Calculated properties

vdW-DF gives ZrNi2Al5 [C2/m] a mean density of states in a window of roughly ±0.4 eV centred on E_F of 0.303 states/eV per atom.
rev-vdW-DF2 gives Mg3La2Pd2 [C2/m] a mean density of states in a window of roughly ±0.2 eV centred on E_F of 0.616 states/eV per atom.
r²SCAN+SOC predicts that a (112̄0) slab of LaPtBi (lanthanum platinum bismuthide) [P6₃mc] (4.7 Å film) (remark: doubtful: it includes the strain energy of another functional's geometry) has a surface energy γ of 0.74 J/m².
MS-B86bl gives Sn substituting for Sc in ScSCl [Pmmn] (1 in 8) (remark: doubtful: it includes the strain energy of another functional's geometry) an energy of substitution of 4.98 eV.
LDA predicts that a (0 1 0) slab of Ge₅S₂Se₂Te [Cm] (7.8 Å film) (remark: doubtful: it includes the strain energy of another functional's geometry) has a surface energy γ of 0.40 J/m².
LDA predicts that the (10-11) surface of Ba2N [R-3m] (6.7 Å film) (remark: doubtful: it includes the strain energy of another functional's geometry) has a surface energy γ of 0.32 J/m².
HSE06 predicts that Zn₂GaPN₄ [I4̄] (remark: doubtful: it includes the strain energy of another functional's geometry) has a ΔH_f of -0.51 eV atom⁻¹.
LDA gives CoIn₂ [I4/mcm] a calculated VBM–CBM gap of 0.00 eV.